Crystal	Space group	Case	Method	Calculated direct gap Eg,dir [eV]
rhombohedral zinc metasilicate (ZnSiO3)	R32, no. 155	uniaxial strain ∥ [0001]: +1.2%	LDA	3.781